CoNa₂NiO₄ (1 1 0) [#74] | r2SCAN meta-GGA | surface energy: 0.8 J/m²
FeNiAs [P4/nmm], (001) surface | r2SCAN meta-GGA | surface energy: 0.8 J/m²
Hg₂I₂Te (1 1 0) [#122] | r2SCAN+rVV10 | surface energy: 0.1 J/m²
Ca2AlOsO6 [P21/c], (010) surface | r2SCAN meta-GGA | surface energy: 1.6 J/m²